Calculated properties

monoclinic HfW2O8 (C2/m) by r2SCAN => calculated band gap 3.86 eV
BeCO3 (I41/acd) by HSE06 => calculated band gap 7.96 eV
orthorhombic K2CuGaAs2 (Ibam) by r2SCAN+rVV10 => density 3.89 g/cm³, energy above competing phases 68 meV/atom, cohesive energy 2.96 eV/atom
L21 Cu2TiIn, (110) slab by r2SCAN => work function 4.70 eV
cubic LuPdSn (F-43m) by r2SCAN => formation energy -0.89 eV/atom
tetragonal Sc10Zr5Ru10Ag9Si (I4) by r2SCAN => bulk modulus 125 GPa
SnHPO3 (Cc) by HSE06 => calculated band gap 4.61 eV
monoclinic La4Pt9Ga24 (C2/m) by r2SCAN => volume 17.8 Å³/atom
orthorhombic BaSrAl2Si2N6 (Pmc2_1) by HSE06 => volume 12.4 Å³/atom
triclinic LaY35UMo5O72 (P1) by PBEsol => density 5.57 g/cm³, energy above competing phases 17 meV/atom
monoclinic Ba2B2O5 (P2_1) by r2SCAN => density 4.37 g/cm³, energy above competing phases 5 meV/atom, cohesive energy 6.38 eV/atom
cubic Yb6Cu23 (Fm-3m) by r2SCAN => shear modulus 38 GPa, Young's modulus 100 GPa
tetragonal Ta2Ru3Te (I4/mmm) by r2SCAN => bulk modulus 52 GPa
rhombohedral BiO (R-3m) by r2SCAN+rVV10 => exfoliation energy 33.0 meV/Å², exfoliation energy without the dispersion term 5.9 meV/Å²
tetragonal NiZnSb (P4/nmm) by r2SCAN => volume 16.6 Å³/atom
monoclinic Ti18Al5Sb6N9 (Cm) by r2SCAN => formation energy -1.14 eV/atom
In2WN4 (R-3), interstitial Cu by r2SCAN => volume that one added Cu atom takes up 14.2 Å³, change of the cell's net moment with one Cu atom added 0.00 μB
K8Zn4Ge4O15(O2) (P21) by r2SCAN => magnetic moment 0.00 μB/atom
Hf4ZrC4 (I4/m) by r2SCAN => density 11.21 g/cm³, energy above competing phases 28 meV/atom, cohesive energy 7.83 eV/atom, states at Fermi level 0.21 per eV per atom
orthorhombic WTeSe (Pnnm) by r2SCAN => formation energy -0.34 eV/atom
cubic Cs4SnSe4 (P-43n), (211) slab by r2SCAN+rVV10 (remark: perhaps lowered by a distortion) => surface energy 0.37 J/m2
Ge (P43212) by r2SCAN => density 5.77 g/cm³, energy above competing phases 177 meV/atom, cohesive energy 3.70 eV/atom [measured: density = 5.88 g/cm³ (γ, tP12, metastable, decompressed from high pressure); Ge (Fd-3m): cohesive energy = 377 kJ/mol (atomisation enthalpy)]
tetragonal Sr2CaZnGaAsO4 (P4/nmm), gap: HSE06, wavelength: 589, thickness: 500 by r2SCAN => calculated Kane energy of the transition across the least direct gap 0.62 eV
rhombohedral Ni10Co5O16 (R-3m) by r2SCAN+U => density 6.50 g/cm³, energy above competing phases 44 meV/atom
monoclinic Sc7IrMo8O32 (C2/m) by r2SCAN+U => volume 11.5 Å³/atom
rhombohedral LaBN2 (R-3c) by r2SCAN => formation energy -1.55 eV/atom
tetragonal Ta5SeS2 (P4/nmm) by r2SCAN+D4 => magnetic moment 0.00 μB/atom
tetragonal Zn8Be8Ge15WN32 (P-4), (111) slab by r2SCAN => surface energy 1.82 J/m2
cubic Tl2Pd2O7 (Fd-3m) by r2SCAN => density 9.36 g/cm³, cohesive energy 3.66 eV/atom
cubic K2DyReO6 (Fm-3m), (311) slab by r2SCAN => surface energy 1.21 J/m2
trigonal LaZn3As3 (P-3m1) by r2SCAN => magnetic moment 0.00 μB/atom
monoclinic Li6Be2O5 (C2), neutral vacant Be site (VBe), in the beryllium-rich limit by r2SCAN => formation energy 7.15 eV